Computed values

We ran PBEsol on TiWTe8 (titanium tungsten telluride) in P422 (+2.4% (001) biaxial strain, out-of-plane dimension fixed) and found that its average in-plane normal stress (+ tensile, − compressive) is 2.179 GPa.